Computed values

formula & case & method & remark & C_Q (e²qQ/h) of ⁶⁷Zn [MHz] & EFG tensor asymmetry \\
\hline
amorphous In-Ga-Zn oxide (In:Ga:Zn = 2:1:2) & Zn atom (bonded to 4 O at 1.96 to 2.10 Å), defect-free, quenched sample 5 & r2SCAN & such values missed their lab check; a learned potential made the glass & -20.4 & 0.73 \\
amorphous GaZnO_x (Ga/Zn = 1/1) & Zn atom (bonded to 5 O; to 4 O without the defect; 3.87 Å from the defect) at an O vacancy holding two H (charge 0; as two H on metals; the missing O was bonded to 2 Ga and 1 Zn; nearest metals Ga at 1.8 Å, Zn at 2.0 Å, Zn at 3.0 Å, Zn at 3.1 Å and Ga at 3.2 Å) & r2SCAN & such values missed their lab check; a learned potential made the glass; includes a lasting rearrangement of the glass & 28.9 & 0.20 \\